r2SCAN meta-GGA gives CuF6HK [P1] an effective mass of electrons of 15.00 m_e.

r2SCAN meta-GGA gives NbTa5W6 [Immm] a ΔEf of -0.1 eV atom⁻¹.

r²SCAN+rVV10 shifted to the HSE06 gap gives CsS4ScSi [P2_1/m] a RI (long-wavelength limit) of 2.20, an ion-clamped dielectric constant of 4.86, a RI at 589 nm of 2.30, a birefringence in the long-wavelength limit of 0.093, a refractive-index anisotropy at 589 nm of 0.119 and an Abbe number Vd of 16.

r²SCAN+rVV10 predicts that Pd2TiTe3 [P21/m] has an average interband contribution to Im(ε) in the 800–2500 nm range of 17.